Simulation summary

Within DFT-PBEsol, one Ir adatom on the Rh(111) surface biaxially compressed by 3% (remark: functionals disagree on its spin) is found to have a distance to the nearest Rh atom (at the easiest hop's saddle) of 2.38 Å, a height above the clean surface's outermost atom (at the easiest hop's saddle) of 1.92 Å, a Bader charge (at the easiest hop's saddle) of -0.11 e and a magnitude of its Hirshfeld spin moment (at the easiest hop's saddle) of 0.00 μB.

Within DFT-PBEsol, a single Mo adatom on two layers of pseudomorphic Rh on Ru(0001) (remark: the added element's arrangement is assumed) is found to have a distance to the nearest Rh atom (at the easiest hop's saddle) of 2.22 Å, a height above the clean surface's outermost atom (at the easiest hop's saddle) of 1.58 Å, a Bader charge (at the easiest hop's saddle) of 0.71 e and a magnitude of its Hirshfeld spin moment (at the easiest hop's saddle) of 0.00 μB.

Within r2SCAN+rVV10, a lone Ir adatom on Ir(111) capped with one pseudomorphic Rh monolayer (remark: the added element's arrangement is assumed) is found to have a distance to the nearest Rh atom (at the easiest hop's saddle) of 2.38 Å, a height above the clean surface's outermost atom (at the easiest hop's saddle) of 1.88 Å, a Bader charge (at the easiest hop's saddle) of -0.15 e and a magnitude of its Hirshfeld spin moment (at the easiest hop's saddle) of 1.56 μB.